Relaxed structures from a DFT study of a free-standing (100) film of 6 cation layers cut from polar orthorhombic (Pca21) HfO2; polar axis c, 1×2 cell, bare, doped with 2 Dy for Hf and 1 O vacancy per 51 Å² cell

They can include metastable forms, forms that only their symmetry keeps from distorting, and reference structures, such as a clean host or a free molecule. Many lattices were held, and may come from another functional. Learned potentials proposed many of the starting structures, and made any amorphous part.

A film (2 Dy, 22 Hf and 47 O atoms), relaxed in r2SCAN+rVV10:
71
Lattice="5.0147 0 0 0 10.0762 0 0 0 29.3" pbc="T T F"
O 2.467 2.43 6.999
O 2.462 7.459 7.001
O 0.015 0.082 7.189
O 0.013 5.118 7.2
Hf 1.281 3.704 7.939
Hf 1.278 8.742 7.933
Hf 3.705 1.255 8.111
Hf 3.7 6.293 8.118
O 4.78 2.808 8.813
O 4.774 7.849 8.804
O 2.391 10.008 9.038
O 2.387 4.97 9.055
O 2.369 2.467 9.582
O 2.365 7.504 9.587
O 4.746 0.37 9.907
O 4.742 5.414 9.922
Hf 3.684 3.73 10.519
Hf 3.685 8.768 10.513
Hf 1.297 1.232 10.822
Hf 1.3 6.268 10.834
O 0.297 2.962 11.426
O 0.297 7.997 11.418
O 2.657 4.993 11.82
O 2.653 10.032 11.796
O 2.674 2.484 12.142
O 2.674 7.518 12.153
O 0.304 0.464 12.573
O 0.307 5.508 12.595
Hf 1.327 3.736 13.147
Hf 1.322 8.771 13.14
Hf 3.669 1.225 13.457
Hf 3.666 6.262 13.478
O 4.678 3 14.039
O 4.67 8.036 14.027
O 2.316 5 14.504
O 2.323 10.038 14.457
O 2.312 2.486 14.731
O 2.299 7.517 14.757
O 4.677 0.481 15.195
O 4.674 5.535 15.23
Hf 3.676 3.75 15.767
Hf 3.674 8.771 15.752
Hf 1.306 1.24 16.072
Hf 1.319 6.254 16.13
O 0.315 3.006 16.67
O 0.325 8.034 16.667
O 2.673 10.062 17.043
O 2.691 5.02 17.151
O 2.694 2.517 17.326
O 2.736 7.531 17.379
O 0.302 0.43 17.812
O 0.303 5.541 17.885
Hf 1.363 8.77 18.349
Hf 1.387 3.797 18.432
Hf 3.673 1.263 18.616
Hf 3.636 6.249 18.827
O 4.837 2.887 19.322
O 4.908 7.937 19.524
O 2.317 0.04 19.561
O 2.255 5.052 19.796
O 2.404 2.478 19.924
O 2.448 7.665 19.985
O 4.592 0.554 20.507
O 4.563 5.475 20.549
Hf 1.282 1.297 21.127
Dy 3.863 3.617 21.111
Hf 3.556 9.012 21.084
Dy 0.96 6.759 21.24
O 0.614 2.846 22.121
O 2.238 10.021 22.193
O 4.539 7.88 22.301

A film (2 Dy, 22 Hf and 47 O atoms), relaxed in r2SCAN+rVV10:
71
Lattice="5.0147 0 0 0 10.0762 0 0 0 29.4" pbc="T T F"
O 2.531 2.412 7.045
O 2.508 7.411 7.019
O 0.076 0.057 7.203
O 0.059 5.075 7.231
Hf 1.331 8.708 7.946
Hf 1.333 3.678 7.98
Hf 3.773 1.225 8.139
Hf 3.75 6.261 8.143
O 4.823 7.817 8.823
O 4.852 2.768 8.878
O 2.466 9.967 9.023
O 2.441 4.939 9.091
O 2.435 2.434 9.638
O 2.408 7.474 9.606
O 4.816 0.327 9.923
O 4.799 5.38 9.952
Hf 3.725 8.746 10.529
Hf 3.732 3.714 10.565
Hf 1.323 1.228 10.861
Hf 1.348 6.25 10.864
O 0.325 2.94 11.504
O 0.335 7.964 11.451
O 2.672 10.017 11.776
O 2.702 4.979 11.854
O 2.71 2.476 12.223
O 2.732 7.507 12.167
O 0.326 0.438 12.601
O 0.352 5.487 12.634
Hf 1.374 8.767 13.149
Hf 1.378 3.733 13.211
Hf 3.743 1.246 13.515
Hf 3.72 6.264 13.509
O 4.764 2.982 14.145
O 4.727 8.028 14.089
O 2.423 10.029 14.424
O 2.377 4.996 14.53
O 2.312 7.53 14.735
O 2.389 2.477 14.862
O 4.772 0.498 15.257
O 4.722 5.508 15.269
Hf 3.668 8.845 15.736
Hf 3.747 3.734 15.878
Hf 1.38 6.236 16.1
Hf 1.29 1.372 16.24
O 0.381 3.096 16.838
O 0.16 7.888 16.822
O 2.635 0.041 17.078
O 2.801 5.092 17.124
O 2.661 7.625 17.217
O 2.765 2.587 17.574
O 0.219 0.404 17.869
O 0.56 5.589 17.983
Hf 1.364 8.816 18.338
Hf 3.853 6.524 18.474
Hf 1.645 4.004 18.76
Hf 3.708 1.274 18.852
O 0.169 2.68 19.5
O 2.273 0.048 19.626
O 3.233 5.032 19.632
O 4.943 7.933 19.584
O 2.419 7.556 19.726
O 2.671 2.611 20.282
O 0.82 4.965 20.619
O 4.484 0.407 20.693
Hf 4.297 3.723 20.952
Hf 3.476 8.791 20.996
Dy 1.297 1.185 21.428
Dy 1.06 6.946 21.437
O 4.084 7.241 22.076
O 1.814 9.113 22.051
O 0.039 2.68 22.381

A film (2 Dy, 22 Hf and 47 O atoms), relaxed in r2SCAN+rVV10:
71
Lattice="5.0147 0 0 0 10.0762 0 0 0 29.2" pbc="T T F"
O 2.491 2.438 6.987
O 2.485 7.464 6.978
O 0.039 0.091 7.17
O 0.035 5.123 7.178
Hf 1.302 3.713 7.922
Hf 1.301 8.748 7.911
Hf 3.729 1.262 8.095
Hf 3.724 6.3 8.095
O 4.805 2.813 8.801
O 4.796 7.857 8.784
O 2.412 4.976 9.034
O 2.416 10.011 9.015
O 2.394 2.471 9.574
O 2.386 7.51 9.563
O 4.77 0.375 9.891
O 4.769 5.417 9.898
Hf 3.707 3.74 10.503
Hf 3.702 8.776 10.494
Hf 1.311 1.245 10.812
Hf 1.325 6.275 10.812
O 0.317 2.973 11.418
O 0.314 8 11.401
O 2.682 5.002 11.798
O 2.666 10.041 11.778
O 2.691 2.495 12.143
O 2.696 7.529 12.125
O 0.315 0.472 12.56
O 0.334 5.515 12.573
Hf 1.35 3.747 13.139
Hf 1.34 8.782 13.119
Hf 3.683 1.233 13.453
Hf 3.697 6.278 13.452
O 4.711 2.996 14.034
O 4.684 8.057 14.013
O 2.332 10.051 14.446
O 2.357 5.008 14.476
O 2.313 7.534 14.713
O 2.34 2.493 14.752
O 4.685 0.504 15.196
O 4.713 5.529 15.196
Hf 3.669 8.797 15.735
Hf 3.718 3.751 15.76
Hf 1.293 1.271 16.096
Hf 1.369 6.252 16.077
O 0.312 8.007 16.641
O 0.368 3.057 16.68
O 2.75 5.031 17.105
O 2.626 10.064 17.052
O 2.761 7.545 17.299
O 2.727 2.524 17.391
O 0.218 0.424 17.803
O 0.404 5.566 17.851
Hf 1.327 8.756 18.304
Hf 1.472 3.846 18.437
Hf 3.617 1.208 18.706
Hf 3.744 6.333 18.749
O 4.926 2.825 19.312
O 4.806 8.027 19.528
O 2.173 0.047 19.558
O 2.577 5.009 19.717
O 2.31 7.57 19.813
O 2.442 2.566 20.065
O 4.934 5.436 20.43
O 4.341 0.547 20.622
Hf 3.985 3.737 20.791
Hf 3.366 8.903 20.979
Dy 1.162 1.244 21.342
Dy 0.904 7.042 21.468
O 1.68 9.242 22.008
O 4.98 2.886 22.208
O 4.04 7.556 22.222

A film (2 Dy, 22 Hf and 47 O atoms), relaxed in r2SCAN+rVV10:
71
Lattice="5.0147 0 0 0 10.0762 0 0 0 29.5" pbc="T T F"
O 4.817 1.051 7.002
O 4.814 6.083 6.985
O 2.275 3.365 7.239
O 2.276 8.409 7.226
Hf 1.054 4.853 7.899
Hf 1.059 9.891 7.905
Hf 3.601 7.225 8.137
Hf 3.599 2.184 8.153
O 4.831 8.67 8.75
O 4.832 3.631 8.759
O 2.508 0.641 9.073
O 2.508 5.679 9.065
O 0.022 1.003 9.618
O 0.019 6.044 9.593
O 2.709 3.01 9.999
O 2.709 8.053 9.974
Hf 3.917 4.58 10.508
Hf 3.912 9.614 10.515
Hf 1.415 1.791 10.908
Hf 1.414 6.835 10.884
O 0.185 3.33 11.405
O 0.195 8.38 11.388
O 2.472 0.234 11.847
O 2.468 5.27 11.838
O 4.948 0.676 12.244
O 4.952 5.716 12.196
O 2.229 2.603 12.726
O 2.238 7.657 12.675
Hf 1.01 4.192 13.165
Hf 1.023 9.228 13.175
Hf 3.53 1.36 13.607
Hf 3.528 6.406 13.558
O 4.736 7.979 14.028
O 4.744 2.929 14.071
O 2.467 4.845 14.536
O 2.463 9.894 14.549
O 5.003 5.319 14.818
O 0.001 0.272 14.902
O 2.711 7.236 15.327
O 2.727 2.171 15.445
Hf 3.925 3.783 15.819
Hf 3.927 8.796 15.831
Hf 1.406 6.003 16.216
Hf 1.42 0.922 16.303
O 0.217 7.569 16.688
O 0.18 2.487 16.753
O 2.44 4.415 17.204
O 2.519 9.48 17.222
O 4.912 4.906 17.43
O 4.985 9.905 17.556
O 2.256 6.848 17.946
O 2.171 1.709 18.255
Hf 0.967 3.396 18.466
Hf 1.043 8.37 18.553
Hf 3.599 0.445 18.947
Hf 3.466 5.549 18.867
O 4.739 7.075 19.328
O 4.86 2.024 19.505
O 2.438 3.912 19.821
O 2.392 9.202 19.886
O 4.951 4.547 20.05
O 4.962 9.463 20.192
O 2.517 6.352 20.548
Dy 1.092 1.006 21.052
Dy 3.944 7.783 21.197
O 3.197 1.265 21.262
Hf 3.809 3.179 21.253
Hf 1.331 5.089 21.582
O 0.628 2.954 22.005
O 0.345 6.612 22.299
O 2.942 4.379 22.515

A film (2 Dy, 22 Hf and 47 O atoms), relaxed in r2SCAN+rVV10:
71
Lattice="5.0147 0 0 0 10.0762 0 0 0 29.3" pbc="T T F"
O 2.5 2.411 7.009
O 2.502 7.456 7.006
O 0.051 0.071 7.207
O 0.05 5.108 7.199
Hf 1.314 3.692 7.941
Hf 1.317 8.731 7.945
Hf 3.739 1.244 8.125
Hf 3.738 6.281 8.119
O 4.809 2.801 8.816
O 4.814 7.834 8.816
O 2.423 4.957 9.049
O 2.425 9.996 9.06
O 2.4 2.455 9.594
O 2.403 7.492 9.589
O 4.781 0.363 9.931
O 4.776 5.398 9.919
Hf 3.72 3.714 10.524
Hf 3.72 8.755 10.524
Hf 1.345 1.212 10.841
Hf 1.33 6.258 10.831
O 0.336 2.943 11.43
O 0.337 7.992 11.429
O 2.679 4.975 11.807
O 2.695 10.013 11.822
O 2.708 7.505 12.15
O 2.725 2.461 12.157
O 0.353 0.465 12.61
O 0.328 5.485 12.582
Hf 1.355 3.714 13.139
Hf 1.365 8.764 13.154
Hf 3.724 1.218 13.502
Hf 3.701 6.251 13.465
O 4.709 8.023 14.027
O 4.702 3.001 14.061
O 2.33 5.001 14.47
O 2.384 10.021 14.497
O 2.311 2.477 14.73
O 2.319 7.507 14.738
O 4.684 5.539 15.234
O 4.745 0.473 15.278
Hf 3.648 3.765 15.748
Hf 3.699 8.729 15.772
Hf 1.414 1.196 16.13
Hf 1.333 6.294 16.11
O 0.339 8.042 16.695
O 0.164 2.913 16.789
O 2.638 5.022 17.102
O 2.853 10.017 17.099
O 2.613 2.613 17.252
O 2.756 7.472 17.367
O 0.269 5.479 17.866
O 0.8 0.745 18.07
Hf 1.32 3.752 18.377
Dy 3.833 1.388 18.529
Dy 1.33 8.781 18.502
Hf 3.648 6.242 18.735
O 4.633 7.882 19.47
O 4.947 2.951 19.645
O 2.285 5.035 19.689
O 2.417 2.489 20.085
O 2.335 7.553 20.28
O 4.658 0.245 20.356
O 4.639 5.401 20.553
Hf 0.946 1.518 21.101
Hf 3.574 3.83 21.18
Hf 3.781 8.727 21.159
Hf 1.196 6.257 21.34
O 2.222 0.004 21.52
O 4.786 2.631 22.24
O 0.007 7.639 22.239
O 2.291 4.927 22.294

A film (2 Dy, 22 Hf and 47 O atoms), relaxed in r2SCAN+rVV10:
71
Lattice="5.0147 0 0 0 10.0762 0 0 0 29.4" pbc="T T F"
O 2.446 2.439 7.001
O 2.444 7.469 6.993
O 5.011 0.093 7.185
O 5.008 5.125 7.191
Hf 1.258 3.715 7.936
Hf 1.261 8.752 7.925
Hf 3.687 1.265 8.109
Hf 3.682 6.302 8.108
O 4.759 2.818 8.815
O 4.759 7.856 8.797
O 2.369 4.98 9.047
O 2.375 10.016 9.031
O 2.344 2.477 9.585
O 2.35 7.513 9.576
O 4.729 0.379 9.902
O 4.726 5.418 9.911
Hf 3.66 3.741 10.516
Hf 3.667 8.777 10.506
Hf 1.274 1.243 10.825
Hf 1.282 6.279 10.823
O 0.261 2.961 11.438
O 0.287 8.012 11.405
O 2.632 5.001 11.812
O 2.629 10.043 11.786
O 2.647 2.496 12.148
O 2.665 7.528 12.141
O 0.276 0.472 12.576
O 0.281 5.511 12.574
Hf 1.292 3.744 13.147
Hf 1.316 8.789 13.126
Hf 3.653 1.249 13.467
Hf 3.653 6.262 13.468
O 4.681 8.025 14.014
O 4.647 3.013 14.073
O 2.28 5.024 14.484
O 2.308 10.06 14.453
O 2.24 2.509 14.727
O 2.307 7.546 14.731
O 4.652 0.506 15.217
O 4.655 5.522 15.22
Hf 3.671 8.798 15.723
Hf 3.6 3.733 15.784
Hf 1.304 1.247 16.123
Hf 1.298 6.304 16.064
O 0.32 8.108 16.638
O 0.088 2.898 16.856
O 2.677 5.07 17.116
O 2.675 10.008 17.052
O 2.582 2.53 17.283
O 2.674 7.55 17.395
O 0.312 5.687 17.801
O 0.477 0.486 17.899
Hf 1.317 8.792 18.407
Dy 1.323 3.874 18.471
Dy 3.649 1.191 18.612
Hf 3.687 6.342 18.68
O 4.722 7.981 19.344
O 2.568 5.072 19.807
O 2.333 9.993 19.762
O 2.338 7.528 20.176
O 2.546 2.519 20.259
O 4.978 5.04 20.303
O 4.812 0.281 20.569
Hf 3.691 8.821 21.139
Hf 1.402 1.116 21.287
Hf 3.606 3.928 21.293
Hf 1.267 6.219 21.266
O 0.091 2.678 21.787
O 4.912 7.468 22.012
O 2.481 9.937 22.343
O 2.436 5.083 22.407

A film (2 Dy, 22 Hf and 47 O atoms), relaxed in r2SCAN+rVV10:
71
Lattice="5.0147 0 0 0 10.0762 0 0 0 29.4" pbc="T T F"
O 2.497 2.4 6.999
O 2.511 7.458 7.008
O 0.049 0.062 7.203
O 0.057 5.108 7.185
Hf 1.314 3.687 7.929
Hf 1.318 8.729 7.943
Hf 3.736 1.24 8.117
Hf 3.748 6.278 8.113
O 4.806 2.797 8.805
O 4.826 7.827 8.83
O 2.439 4.948 9.02
O 2.429 9.991 9.053
O 2.393 2.449 9.585
O 2.412 7.486 9.598
O 4.783 0.358 9.927
O 4.791 5.386 9.905
Hf 3.711 3.719 10.509
Hf 3.72 8.759 10.526
Hf 1.335 1.219 10.839
Hf 1.319 6.271 10.832
O 0.323 2.941 11.426
O 0.327 7.995 11.451
O 2.664 4.983 11.776
O 2.686 10.021 11.81
O 2.716 2.47 12.144
O 2.709 7.516 12.174
O 0.342 0.466 12.625
O 0.316 5.49 12.576
Hf 1.346 3.732 13.126
Hf 1.375 8.775 13.169
Hf 3.706 1.236 13.487
Hf 3.717 6.277 13.483
O 4.693 3.012 14.058
O 4.739 8.036 14.08
O 2.364 5.008 14.431
O 2.377 10.04 14.468
O 2.288 2.48 14.697
O 2.353 7.519 14.795
O 4.728 5.575 15.244
O 4.699 0.481 15.334
Hf 3.626 3.827 15.73
Hf 3.74 8.723 15.824
Hf 1.373 1.241 16.074
Hf 1.316 6.389 16.201
O 0.079 2.845 16.762
O 0.4 8.136 16.812
O 2.704 10.033 17.006
O 2.507 2.689 17.15
O 2.639 5.085 17.107
O 2.877 7.53 17.489
O 0.251 5.449 17.828
Dy 3.736 1.414 18.307
O 0.847 0.862 18.379
Hf 1.263 3.76 18.371
Dy 1.613 8.895 18.738
Hf 3.711 6.217 18.82
O 4.686 3.034 19.452
O 0.098 7.598 19.6
O 2.276 5.041 19.658
O 2.192 2.547 20.028
O 3.776 0.239 20.128
O 2.708 7.498 20.384
Hf 0.59 1.456 20.633
O 4.667 5.298 20.616
O 1.086 9.672 21.022
Hf 3.469 3.775 21.144
Hf 4.325 8.598 21.126
Hf 1.307 6.197 21.293
O 4.613 2.407 22.027
O 2.269 4.841 22.312
O 0.235 7.435 22.401

A film (2 Dy, 22 Hf and 47 O atoms), relaxed in r2SCAN+rVV10:
71
Lattice="5.0147 0 0 0 10.0762 0 0 0 29.3" pbc="T T F"
O 4.911 5.304 6.994
O 2.347 7.673 6.981
O 4.956 0.303 7.136
O 2.486 2.757 7.375
Hf 1.184 9.018 7.925
Hf 1.157 4.135 8.001
Hf 3.631 6.505 7.987
Hf 3.751 1.468 8.262
O 4.786 7.922 8.725
O 2.39 0.12 9.025
O 0.067 2.826 8.962
O 2.599 5.073 9.101
O 0.101 5.369 9.599
O 2.428 7.602 9.57
O 4.868 0.254 9.758
O 2.883 2.402 10.257
Hf 3.763 8.79 10.53
Hf 4.047 3.994 10.665
Hf 1.302 1.189 10.754
Hf 1.462 6.294 10.824
O 0.358 7.976 11.374
O 0.45 2.853 11.532
O 2.718 10.064 11.745
O 2.638 4.916 11.86
O 0.092 5.483 12.231
O 2.72 7.499 12.168
O 0.44 0.398 12.484
Hf 1.362 8.774 13.159
Dy 1.161 3.885 13.413
Dy 3.694 1.177 13.479
Hf 3.711 6.252 13.534
O 4.218 3.215 13.869
O 4.741 7.997 14.039
O 2.245 9.961 14.59
O 2.427 5.116 14.652
O 2.388 7.512 14.804
O 2.164 2.446 14.874
O 4.886 5.39 15.086
O 4.683 0.433 15.26
Hf 3.604 3.693 15.797
Hf 3.678 8.783 15.826
Hf 1.319 1.134 16.178
Hf 1.376 6.257 16.161
O 0.241 2.933 16.666
O 0.316 7.999 16.695
O 2.69 4.969 17.159
O 2.693 9.99 17.182
O 2.603 2.424 17.515
O 2.661 7.476 17.507
O 0.28 5.448 17.822
O 0.285 0.388 17.904
Hf 1.251 3.719 18.433
Hf 1.289 8.738 18.484
Hf 3.661 1.161 18.8
Hf 3.672 6.185 18.791
O 4.736 2.842 19.376
O 4.749 7.86 19.39
O 2.34 4.911 19.705
O 2.358 9.955 19.736
O 2.404 2.366 20.292
O 2.396 7.416 20.261
O 4.768 0.232 20.506
O 4.765 5.267 20.467
Hf 3.699 3.709 21.186
Hf 3.701 8.747 21.196
Hf 1.28 1.112 21.386
Hf 1.272 6.154 21.356
O 0.018 2.546 22.107
O 0.014 7.568 22.107
O 2.466 4.888 22.295
O 2.462 9.903 22.319

A film (2 Dy, 22 Hf and 47 O atoms), relaxed in r2SCAN+rVV10:
71
Lattice="5.0147 0 0 0 10.0762 0 0 0 29.4" pbc="T T F"
O 4.876 5.466 7.008
O 2.3 7.801 7.023
O 4.936 0.429 7.224
O 2.416 2.856 7.387
Hf 1.122 4.275 7.993
Hf 3.598 6.644 8.026
Hf 1.161 9.135 8.002
Hf 3.691 1.593 8.311
O 4.706 8.095 8.765
O 4.978 3.016 8.908
O 2.371 0.213 9.145
O 2.56 5.195 9.125
O 0.056 5.536 9.62
O 2.368 7.729 9.604
O 4.839 0.419 9.864
O 2.831 2.525 10.217
Hf 4.008 4.104 10.621
Hf 3.714 8.917 10.586
Hf 1.302 1.308 10.848
Hf 1.443 6.399 10.866
O 0.308 8.071 11.359
O 0.462 3.032 11.458
O 2.781 0.223 11.934
O 2.634 4.962 11.9
O 2.759 7.539 12.153
O 0.11 5.562 12.314
O 0.359 0.659 12.6
Dy 1.303 8.82 13.277
Dy 1.15 3.892 13.405
Hf 3.658 6.278 13.54
Hf 3.746 1.094 13.685
O 4.297 2.978 13.922
O 4.611 7.919 14.193
O 2.464 5.042 14.677
O 2.415 9.998 14.751
O 2.224 2.386 14.879
O 2.322 7.45 14.935
O 4.908 5.249 15.088
O 4.799 0.329 15.251
Hf 3.633 3.663 15.834
Hf 3.666 8.666 15.921
Hf 1.352 6.162 16.202
Hf 1.384 1.096 16.258
O 0.268 2.861 16.699
O 0.305 7.895 16.801
O 2.68 4.896 17.2
O 2.72 9.929 17.286
O 2.631 2.361 17.57
O 2.657 7.401 17.588
O 0.298 0.317 17.941
O 0.256 5.348 17.87
Hf 1.259 3.646 18.484
Hf 1.288 8.666 18.553
Hf 3.673 1.076 18.87
Hf 3.675 6.115 18.856
O 4.753 2.761 19.43
O 4.763 7.775 19.473
O 2.345 4.835 19.757
O 2.363 9.877 19.816
O 2.418 2.285 20.35
O 2.408 7.336 20.342
O 4.772 5.189 20.528
O 4.783 0.146 20.56
Hf 3.71 3.628 21.243
Hf 3.711 8.666 21.27
Hf 1.295 1.03 21.446
Hf 1.276 6.075 21.424
O 0.026 2.463 22.162
O 0.023 7.487 22.185
O 2.471 4.801 22.351
O 2.477 9.831 22.392

A film (2 Dy, 22 Hf and 47 O atoms), relaxed in r2SCAN+rVV10:
71
Lattice="5.0147 0 0 0 10.0762 0 0 0 29.3" pbc="T T F"
O 2.38 7.465 6.977
O 2.337 2.465 7.055
O 4.92 0.093 7.186
O 4.904 5.104 7.178
Hf 1.188 8.749 7.906
Hf 1.125 3.721 7.992
Hf 3.602 1.267 8.114
Hf 3.604 6.305 8.099
O 4.733 7.812 8.837
O 4.636 2.809 8.928
O 2.297 4.993 9.02
O 2.333 9.993 8.958
O 2.157 2.506 9.643
O 2.313 7.523 9.565
O 4.648 0.385 9.891
O 4.695 5.33 9.887
Hf 3.472 3.791 10.549
Hf 3.579 8.823 10.502
Hf 1.156 6.346 10.789
Hf 1.053 1.348 10.913
O 0.229 8.093 11.413
O 2.487 0.066 11.725
O 4.823 2.808 11.741
O 2.516 5.12 11.782
O 2.626 7.644 12.134
O 2.354 2.583 12.163
O 0.135 5.69 12.499
O 0.105 0.382 12.639
Hf 1.276 8.848 13.146
Hf 3.527 1.429 13.263
Dy 1.124 3.947 13.365
Hf 3.62 6.468 13.464
O 4.666 8.118 14.102
O 2.315 0.191 14.42
O 4.91 2.249 14.595
O 2.54 5.161 14.594
O 2.503 2.688 14.819
O 2.182 7.629 14.76
O 4.965 5.293 15.084
Hf 3.738 3.872 15.916
Dy 3.585 8.902 15.909
Hf 1.337 1.601 16.05
Hf 1.364 6.311 16.135
O 0.233 7.873 16.798
O 0.378 3.165 16.869
O 2.385 0.205 17.127
O 2.755 5.16 17.153
O 4.944 0.378 17.291
O 2.698 2.632 17.494
O 2.592 7.659 17.62
O 0.34 5.494 17.873
Hf 1.122 9 18.323
Hf 1.311 3.896 18.627
Hf 3.65 1.207 18.666
Hf 3.74 6.364 18.717
O 4.925 2.66 19.368
O 0.011 7.749 19.458
O 2.547 9.855 19.61
O 2.759 4.883 19.708
O 0.038 0.094 20.093
O 2.551 2.341 20.251
O 0.259 4.962 20.457
O 2.743 7.292 20.454
Hf 3.994 8.683 21.139
Hf 1.463 0.999 21.233
Hf 3.953 3.598 21.159
Hf 1.558 6.068 21.448
O 0.162 2.287 22.061
O 0.274 7.509 22.125
O 2.743 9.906 22.187
O 2.775 4.767 22.323

A film (2 Dy, 22 Hf and 47 O atoms), relaxed in r2SCAN+rVV10:
71
Lattice="5.0147 0 0 0 10.0762 0 0 0 29.4" pbc="T T F"
O 2.576 7.376 7.008
O 0.234 0.148 7.147
O 2.711 2.535 7.063
O 0.084 5.004 7.292
Hf 1.42 8.737 7.885
Hf 1.419 3.68 8.031
Hf 3.927 1.284 8.13
Hf 3.818 6.277 8.168
O 4.951 7.799 8.811
O 2.702 9.93 8.798
O 2.463 4.985 9.125
O 0.025 2.759 9.157
O 2.548 2.424 9.612
O 2.512 7.532 9.605
O 4.975 0.317 9.824
O 4.837 5.395 9.997
Hf 3.754 8.896 10.473
Hf 3.638 3.822 10.636
Hf 1.316 6.421 10.836
Hf 1.175 1.528 10.885
O 0.356 8.124 11.419
O 2.65 0.13 11.613
O 4.961 2.935 11.895
O 2.718 5.225 11.905
O 2.444 2.736 12.099
O 2.768 7.735 12.226
O 0.385 0.48 12.508
O 0.328 5.812 12.583
Hf 1.364 8.94 13.108
Dy 3.645 1.382 13.273
Dy 1.335 4.077 13.365
Hf 3.729 6.48 13.511
O 4.841 8.106 14.148
O 2.328 0.092 14.515
O 2.561 5.272 14.713
O 2.626 2.688 14.958
O 2.44 7.702 14.962
O 4.973 5.286 15.078
O 4.817 0.648 15.152
Hf 3.799 9.085 15.735
Hf 1.452 1.307 16.108
Hf 3.671 4.048 16.104
Hf 1.315 6.445 16.143
O 0.302 2.966 16.565
O 0.102 7.98 16.791
O 2.387 5.068 17.25
O 2.646 10.04 17.167
O 2.582 2.502 17.653
O 4.903 5.262 17.734
O 0.215 0.455 17.771
O 2.364 7.448 17.794
Hf 1.111 3.75 18.453
Hf 1.081 8.848 18.53
Hf 3.601 1.112 18.826
Hf 3.506 6.187 18.924
O 4.734 2.727 19.424
O 4.749 7.72 19.485
O 2.254 4.796 19.787
O 2.399 9.803 19.76
O 4.862 0.058 20.397
O 2.445 2.204 20.403
O 4.73 5.155 20.518
O 2.478 7.229 20.575
Hf 3.695 3.578 21.254
Hf 3.745 8.634 21.282
Hf 1.286 0.979 21.431
Hf 1.241 5.994 21.498
O 0.005 2.38 22.15
O 0.041 7.467 22.227
O 2.44 4.688 22.392
O 2.525 9.833 22.371

A film (2 Dy, 22 Hf and 47 O atoms), relaxed in r2SCAN+rVV10:
71
Lattice="5.0147 0 0 0 10.0762 0 0 0 29.4" pbc="T T F"
O 4.913 5.749 6.976
O 4.779 0.444 7.115
O 2.241 2.846 7.172
O 2.346 8.026 7.343
Hf 1.072 4.392 7.848
Hf 3.557 1.716 8.142
Hf 1.037 9.376 8.094
Hf 3.674 6.791 8.177
O 4.794 3.172 8.68
O 2.621 5.21 8.822
O 4.936 8.11 9.137
O 2.473 0.215 9.183
O 0.091 5.549 9.556
O 4.982 0.539 9.7
O 2.619 2.612 9.906
O 2.585 7.67 10.087
Hf 3.839 4.16 10.418
Hf 3.781 9.262 10.677
Hf 1.337 1.438 10.93
Hf 1.134 6.633 10.943
O 0.136 2.967 11.379
O 2.385 5.085 11.594
O 4.666 7.815 11.841
O 2.329 9.97 11.951
O 4.867 5.26 12.053
O 4.803 0.394 12.283
O 2.298 2.424 12.589
O 1.833 7.149 12.972
Hf 1.078 3.982 13.089
Hf 3.643 6.316 13.245
Dy 0.901 9.018 13.506
Hf 3.512 1.243 13.648
O 4.805 2.772 14.048
O 2.561 4.91 14.319
O 0.013 5.231 14.637
O 4.058 7.763 14.561
O 2.449 9.946 14.817
O 4.926 0.356 15.113
O 2.594 2.382 15.253
Hf 3.911 3.838 15.684
Dy 1.491 6.2 15.935
Hf 3.938 8.982 16.188
Hf 1.408 1.178 16.336
O 0.724 8.138 16.527
O 0.216 2.806 16.79
O 2.76 4.808 17.102
O 2.667 10.013 17.384
O 2.92 7.448 17.457
O 0.251 5.367 17.55
O 0.13 0.115 17.835
O 2.407 2.258 17.979
Hf 1.186 3.756 18.473
Hf 1.422 8.605 18.48
Hf 3.746 6.035 18.713
Hf 3.681 1.058 18.992
O 4.894 7.669 19.327
O 4.902 2.614 19.501
O 2.526 4.705 19.694
O 2.381 9.788 19.861
O 0.008 5.019 20.247
O 2.52 7.237 20.179
O 4.86 0.042 20.616
O 2.697 2.083 20.706
Hf 3.815 8.526 21.212
Hf 3.942 3.527 21.266
Hf 1.444 5.956 21.286
Hf 1.414 0.854 21.556
O 0.126 7.291 22.048
O 0.242 2.4 22.238
O 2.716 4.821 22.272
O 2.573 9.556 22.424
